Task: estimate the rMS-RPBEl result for SrMg3SnN4 [Cm] (+2.25% biaxial strain in the (001) plane).
Answer: computed direct band gap 1.043 eV

Q: What does HSE06 give for Ba$_{2}$LaO$_{3}$F [P4/nmm, tetragonal]?
A: The average volume per atom is 20.7 Å^3/atom.